At the LDA level, Mg2O4Pt (space group #65) shows a computed bandgap energy of 1.9 eV.
According to WC, vacancy-ordered double perovskite Cl6Cs2Pt (+0.8% strain applied along the [110] axis) (remark: doubtful) has an effective mass of electrons of 0.86 mₑ.
At the rVV10 level, CH3SnNO (space group #62) shows an E_f of -0.2 eV per atom.
According to LDA, Ga3BAs4 (space group P3m1) has a DOS near E_F (about ±0.2 eV) of 0.022 states/eV per atom.
At the HSE06+D3 level, ordered GaTe0.5Se0.25S0.25 (space group #6) shows a computed bandgap energy of 1.2 eV.
At the SevenNet-l3i5 (machine-learned potential) level, Cu3Ir2Ni (space group #47) shows an E_f of 0.1 eV per atom.
According to WC, Ge2LaPt2 (space group #129) (remark: doubtful: it includes the strain energy of another functional's geometry) has an E_f of -1.0 eV per atom.
At the HSE06 level, K2BaSnI6 (space group R3) (at 1 GPa) shows an effective mass of electrons of 0.96 mₑ.